{"formula": "rhombohedral HgIn3", "sg": "R-3m", "xc": "r2SCAN meta-GGA", "density [g/cm³]": 8.53, "cohesive energy [eV/atom]": 1.92, "states at Fermi level [per eV per atom]": 0.40}
{"formula": "alpha-mercurous molybdate", "xc": "r²SCAN+D4", "density [g/cm³]": 8.23, "energy above competing phases [meV/atom]": -23}
{"formula": "tetragonal CaIPo", "sg": "P4/nmm", "xc": "r²SCAN+rVV10", "density [g/cm³]": 6.12, "energy above competing phases [meV/atom]": 120, "cohesive energy [eV/atom]": 3.39, "states at Fermi level [per eV per atom]": 0.15}
{"formula": "monoclinic ClKRb2S3Si", "sg": "Cm", "xc": "DFT-LDA", "density [g/cm³]": 2.87}
{"formula": "orthorhombic lanthanum manganite", "sg": "Imma", "observed": "LaMnO3 (distorted perovskite, pseudocubic): density = 6.89 g/cm³ (calculated from crystal structure); LaMnO3 (perovskite, Pnma): cohesive energy = 6.084 eV per atom", "xc": "r2SCAN meta-GGA", "density [g/cm³]": 6.71, "cohesive energy [eV/atom]": 6.14, "states at Fermi level [per eV per atom]": 0.095}
{"formula": "hexagonal B6Hf2Th", "sg": "P6/mmm", "xc": "r2SCAN meta-GGA", "density [g/cm³]": 10.95, "energy above competing phases [meV/atom]": 24, "cohesive energy [eV/atom]": 7.08, "states at Fermi level [per eV per atom]": 0.11}
{"formula": "diindium pentatelluride(I)", "sg": "Cc", "xc": "r²SCAN+rVV10", "density [g/cm³]": 5.86, "energy above competing phases [meV/atom]": -11, "cohesive energy [eV/atom]": 2.85}
{"formula": "orthorhombic gold(I) chloride", "sg": "Cmme", "observed": "AuCl (orthorhombic): density = 7.6 g/cm³ (298 K)", "xc": "optB86b-vdW", "density [g/cm³]": 7.74, "energy above competing phases [meV/atom]": 28}